First-principles data

When H at the Σ13 (431)[-111] symmetric tilt grain boundary in bcc Mo (one solute atom per 1.01 nm²) is calculated with r²SCAN (remark: not checked against measurements), the E(solute at its most stable site on either fracture surface) − E(solute on an interstitial site in bulk Mo) is -1.50 eV.